Calculated properties

ordered Sn0.25Si0.75 (Pmn21, no. 31), (100) surface, hydrogen-terminated film, 10.1 Å thick | BLYP | ionisation energy 4.47 eV
alpha-gallium germanium telluride, atomically thin sheet, 2L | r2SCAN+D3(BJ) | ionisation energy 4.85 eV
ordered Al0.5Ga0.5Cl3, Pb_{Ga} in a sheet, substituted fraction x = 1/4 | PBE+D3 | ionisation energy 6.69 eV
CsRb4Ca2As3 (I4/mmm, no. 139), (100) surface, 10.9 Å thin film | r2SCAN meta-GGA | ionisation energy 1.85 eV